First-principles data

r²SCAN+rVV10 gives ZrCl$_4$ on a Ge(100)-(2×1) slab whose dimer atoms each carry one H (adsorbed without dissociation, 0.78/nm²) a Q$_{Bader}$(adsorbate), net of -0.08 e and a vacuum energy level shift on adsorption of 0.38 eV. PBEsol ΔSCF on r²SCAN+rVV10 geometries predicts that a C atom (in a molecule with no bond to the surface; bonded to 3 H and C; one of 4 alike) of intact adsorbed Si(OEt)4 on amorphous SiO2 with 4.1 OH per nm² (coverage 0.69 per nm²) (remark: its lab check passed, but had no case like this; one small patch, and a learned potential made the glass; the surface is metastable, as it has a lower form) has a C 1s core-electron binding energy (CEBE) from the adsorbate-free substrate's vacuum level on a scale anchored to one measured line of 290.40 eV. hybrid DFT (HSE06) predicts that O vacancy near the amorphous HfO$_2$/amorphous In$_3$GaZn$_2$O$_8$ interface (2.9 Å into the amorphous In3GaZn2O8 from interface 1, total charge 0, reaction: the O vacancy + H2 → 2 H on its cations) (remark: one path at one site in one model; the reactants have a lower arrangement; not checked against measurements) has a forward reaction barrier of 1.18 eV and a ΔE$_{rxn}$ of -0.06 eV. r²SCAN-D4/SMD//B3LYP-D4 predicts that the aqueous reaction Si(NH$_2$)F$_2$-N(SiH$_3$)$_2$ + F⁻ (Si–N cleavage, SiN_x cluster model) (3 additional explicit water molecules, 1 M etchant, associative pathway, not the lowest path found) (remark: this method missed its lab check; ωB97M-V's Si-N barriers are far below those from measured etch rates) has a maximum Gibbs energy rise from the reactants or any minimum to a later transition state at 25 °C of 62.0 kJ/mol. r²SCAN + Boltzmann transport with electron-phonon scattering predicts that YAl (Pm-3m) (remark: this method missed its lab check; the phonons aren't converged) has a phonon-limited electrical resistivity at 295 K of 22.2 μΩ cm and a phonon-limited electron mean free path at 295 K, calculated as ρλ divided by the phonon-limited resistivity of 10.3 nm. transition-state theory on ωB97M-V//r²SCAN+rVV10 gives the reaction PH3 → PH2* + H* on amorphous HfO$_2$ with 6.7 OH/nm² (1.19 nm² supercell, gas pressure 10 Pa) (remark: r2SCAN+rVV10 missed its lab check on sticking probabilities; a lower path may exist; one patch of a glass that a learned potential made; other bonds change too; the product can fall back, so it assumes a further step that takes 1 s; with estimated vibrations) a log10(r$_{net}$ / s⁻¹) per site at 150 °C, competing reactions neglected of -27.0, a log10(r$_{net}$ / s⁻¹) per site at 250 °C, competing reactions neglected of -24.1, a log10(r$_{net}$ / s⁻¹) per site at 350 °C, competing reactions neglected of -22.1 and a log10(r$_{net}$ / s⁻¹) per site at 450 °C, competing reactions neglected of -20.7. DFT-PBEsol predicts that a Ruddlesden-Popper Sr$_3$Ti$_2$O$_7$ supercell (2 f.u.) in which Zr replaces 1 of the Ti atoms (stress-free, space group C2, the ideal Ruddlesden-Popper cell's axes a ≤ b) (remark: the same calculation in PBEsol on the r2SCAN+rVV10 structure missed its lab check; its symmetry isn't settled) has an ε$_∞$ along a of 5.19, a clamped-ion permittivity along the b axis of 5.20 and a high-frequency dielectric constant along c of 5.03. ωB97M-V//PBE0-D3(BJ) gives the gas-phase reaction CoI2 + SiH4 → CoHI + SiH3I (remark: not checked against measurements; spin-orbit coupling is treated only roughly) a reaction enthalpy ΔH$_r$ at T = 298 K of 101.5 kJ/mol, a reaction free energy at 298 K and 1 bar of 92 kJ/mol, a reaction free energy at 500 K and 1 bar of 83 kJ/mol and a reaction free energy at 700 K and 1 bar of 74 kJ/mol. HISS gives V_O defect in amorphous In-Ga oxide, In/Ga = 1/5 (structure 7, 180 atoms per cell, E$_F$ = E$_C$, μ = ½E(O$_2$)) (remark: a learned potential made the glass; not checked against measurements) a ΔE$_f$ of the most stable configuration among the sites, q = +2 of 3.94 eV and a ΔE$_f$ of the most stable configuration among the sites, q = 0 of 3.35 eV. PBE0-D3(BJ)//ωB97X-D3(BJ) gives the gas-phase dissociative electron attachment e⁻ + Mo(NtBu)2(NMe2) → Mo(NtBu)(NMe2)⁻ + NtBu (remark: not checked against measurements) a thermodynamic threshold (T = 0 K) of 4.06 eV. DFT (LDA) gives Nd-doped wurtzite GaN with Nd on 16.7% of cation sites (fully relaxed, single Ga$_{40}$Nd$_8$N$_{48}$ SQS) (remark: not checked against measurements) a piezoelectrically stiffened longitudinal sound velocity along the c axis of 6.79 km/s. ωB97M-V//ωB97X-D3(BJ) gives the electron-induced heterolytic cleavage AlBr$_3$(CO) → AlBr$_2$(CO)⁺ + Br⁻ in the gas phase (remark: not checked against measurements) a thermodynamic threshold (T = 0 K) of 7.90 eV. r²SCAN+rVV10 gives one H2O molecule in amorphous HfSiO4 (at one cell's lowest site, centred 2.46 Å from the nearest atom of the undisturbed glass, closest contact H to O 1.72 Å) (remark: not checked against measurements; a learned potential made the glass; for the intact gas, which may also react with the glass) an insertion energy (from the gas phase, negative when bound) of -1.80 eV and a ΔZPE of dissolution of 0.12 eV. RPBE//rev-vdW-DF2 predicts that VCl2 (C2/m) (remark: not checked against measurements; open d shells are described poorly without a U) has an enthalpy of formation at 298 K from solid V and Cl$_2$ gas at 1 bar (harmonic approximation) of -1.132 eV per atom. r²SCAN+rVV10 gives a SrRuO$_3$/t-PbTiO$_3$ (P4mm)/SrRuO$_3$ (001) junction with SrO-terminated electrodes at zero bias (short circuit) (17 cation planes thick, ending in TiO2, cubic perovskite SrRuO3 strained to fit the film, abrupt single-domain model, with Hf in place of all the outermost cations at its top interface, polarized toward the top interface, planes counted from the interface that the polarization points away from) (remark: not checked against measurements) a cation ⟨q$_{Bader}$⟩ in cation layer 1 of 2.30 e, a cation ⟨q$_{Bader}$⟩ in cation layer 2 of 1.44 e, a cation ⟨q$_{Bader}$⟩ in cation layer 3 of 2.31 e, a cation ⟨q$_{Bader}$⟩ in cation layer 4 of 1.44 e, a cation ⟨q$_{Bader}$⟩ in cation layer 5 of 2.31 e and a cation ⟨q$_{Bader}$⟩ in cation layer 6 of 1.44 e. transition-state theory on ωB97M-V//r²SCAN+rVV10 gives the reaction SiHCl3(g) + H* → SiHCl2* + HCl(g) (exchange with a surface group; the two bonds swap partners) at a surface Ge atom next to Ge on Si(001)-(2×1):H (cell cross-section 2.36 nm² parallel to the surface) (remark: not checked against measurements) a log10 k$_{ads}$→TS (k in s⁻¹) at 800 °C of 3.7 and a log10 k$_{ads}$→TS (k in s⁻¹) at 1000 °C of 5.1.